Computed values

crystal, case, method, remark, ⁶⁷Zn C_Q [MHz]
"InGaZnO4 (amorphous, quench rate = 270 K/ps)", "Zn atom (bonded to 5 O at 1.97 to 2.10 Å), defect-free, quenched sample 4", LAK on r2SCAN geometries, such values missed their lab check; a learned potential made the glass, -7.0